- pekovite (SrSi$_{2}$B$_{2}$O$_{8}$): DFT-r2SCAN highest phonon frequency ω$_{max}$ 1217 cm^-1, highest LO phonon frequency at Γ 1217 cm^-1, phonon band centre 575 cm^-1, Debye temperature θ$_{D}$ from the average phonon frequency 1103 K, largest phonon band gap 14 cm^-1, zero-point energy correction 107.0 meV/atom
- ThCr2Si2-type SrCo$_{2}$Si$_{2}$: DFT-r2SCAN (s$_{11}$ + s$_{12}$) at T = 0 K 5.31 1/TPa, s$_{13}$(0 K) -3.71 1/TPa, s$_{33}$(0 K) 18.9 1/TPa
- potassium arsenite in Pbcm, no. 57, holes in the valence band: HSE06 with spin–orbit coupling (remark: The holes are so heavy that they may hop rather than move in bands, which the calculation assumes) Seebeck coefficient α for a doping density of 1e+18/cm³ at 600 K 836 uV/K, Seebeck coefficient α for a doping density of 1e+19/cm³ at 600 K 637 uV/K, Seebeck coefficient α for a doping density of 1e+20/cm³ at 600 K 439 uV/K, Seebeck coefficient α for a doping density of 1e+21/cm³ at 600 K 242 uV/K
- In2O(PO4) in P-1, holes: HSE06 with spin–orbit coupling Seebeck coefficient α for a doping density of 1e+18/cm³ at 900 K 790 uV/K, Seebeck coefficient α for a doping density of 1e+19/cm³ at 900 K 591 uV/K, Seebeck coefficient α for a doping density of 1e+20/cm³ at 900 K 393 uV/K, Seebeck coefficient α for a doping density of 1e+21/cm³ at 900 K 194 uV/K
- rubidium chromate in Pnma, no. 62: DFT-r2SCAN √⟨u_a²⟩ of O at 298 K 0.158 angstrom, rms displacement of O along the b axis at 298 K 0.169 angstrom, root mean square atomic displacement (O, ∥ c, 298 K) 0.166 angstrom
- ordered Mg$_{0.5}$Hg$_{0.5}$SiP$_{2}$ in I$\bar{4}$, no. 82: DFT-r2SCAN Frohlich constant for electrons 0.270, polaron binding energy E$_{pol}$ (electron) 10 meV, m*$_{pol}$ (electron) 0.31 m_e, effective longitudinal optical phonon frequency 37 meV
- hexagonal antiperovskite Ba$_{3}$BiN, holes in the valence band: HSE06 with spin–orbit coupling Seebeck coefficient α for a doping density of 1e+18/cm³ at 900 K 525 uV/K, Seebeck coefficient α for a doping density of 1e+19/cm³ at 900 K 342 uV/K, Seebeck coefficient α for a doping density of 1e+20/cm³ at 900 K 169 uV/K, Seebeck coefficient α for a doping density of 1e+21/cm³ at 900 K 74 uV/K
- La1 Ni1 O6 Te1 in #5: r²SCAN+U and HSE06 (remark: signs depend on the cell's orientation) piezoelectric polarisation per unit strain, e$_{34}$ -0.02 C m⁻², piezoelectric polarisation per unit strain, e$_{36}$ 0.15 C m⁻²
- barium indate in Pmm2, no. 25: DFT-r2SCAN highest electromechanical coupling k² in the thickness-shear mode 4.4 %, maximum effective transverse piezoelectric coefficient e$_{31}$,f 0.88 C m⁻², maximum piezoelectric energy-harvesting figure of merit (FOM) 5.0 GPa
- HgCd$_{2}$Se$_{2}$S in Cmc2$_{1}$, no. 36, holes in the valence band: HSE06 with spin–orbit coupling maximum power factor divided by relaxation time at 300 K with a Seebeck coefficient magnitude of at least 100 μV/K 5.6 ×10¹⁰ W/(m K² s), maximum power factor divided by relaxation time at 600 K with a Seebeck coefficient magnitude of at least 100 μV/K 21 ×10¹⁰ W/(m K² s)
- ordered Cd$_{0.25}$Zn$_{0.75}$Te in P$\bar{4}$3m, no. 215: r²SCAN with spin–orbit coupling n$_{i}$ at 900 K 4.6e+15 cm^-3
- Sr2Bi in I4/mmm: r²SCAN+rVV10 pressure shift rate of the highest-frequency vibrational mode 3.1 cm-1/GPa, Grüneisen parameter of the highest-frequency mode 0.60, minimum phonon Gruneisen parameter with a low-frequency cutoff of 50 cm-1 0.6, bulk modulus B 27 GPa